Task: estimate the DFT-PBEsol result for a CuInP2S6-type monolayer of CuBiP2Se6 at the transition state of uniform reversal with its dipole opposite to the polar form's (the polar form is taken with its dipole pointing up, in an applied vertical field D/ε0, positive upward, atoms held fixed) (remark: not checked against measurements).
Answer: energy relative to its polar form at -2 V/nm 16.93 meV per 10-atom cell, energy relative to its polar form at -1 V/nm 26.73 meV per 10-atom cell, energy relative to its polar form at -0.4 V/nm 32.65 meV per 10-atom cell, energy relative to its polar form at 0 V/nm 36.62 meV per 10-atom cell, energy relative to its polar form at 0.4 V/nm 40.60 meV per 10-atom cell and energy relative to its polar form at 1 V/nm 46.59 meV per 10-atom cell